Simulation summary

Si(100)-(2×1), with one F on each dimer atom, one impact of a neutral 50 eV Ar atom, incident at 55° from the normal, on a line that passes 1.84 Å from F 1.5 Å above the top and 1.23 Å from F 1.5 Å above the top, slab at 0 K by r2SCAN molecular dynamics (remark: not checked against measurements; one trajectory, not a mean) -> number of the slab's bonds left broken between the atoms that remain, after relaxing 5, post-relaxation number of new bonds between the remaining slab atoms 5
free sheet of graphene, one impact of a neutral 25 eV F atom, incident along the normal, on a line that passes 1.10 Å from C at the top and 1.11 Å from C at the top, slab at 0 K by r2SCAN molecular dynamics (remark: not checked against measurements; one trajectory, not a mean) -> number of target bonds broken and not re-formed 0.00
hydroxylated monoclinic HfO2(-111) with 2.3 singly coordinated and 2.3 bridging OH per nm², after OH-for-Cl exchange at 4.6 per nm², one impact of a neutral 25 eV Ar atom, normal incidence at 0 K, aimed 0.1 Å off the highest Hf, the path missing an Cl 1.2 Å above the top by 1.97 Å and an Hf 0.3 Å below the top by 0.10 Å by r2SCAN molecular dynamics (remark: not checked against measurements; one trajectory, not a mean) -> number of target bonds broken and not re-formed 0.00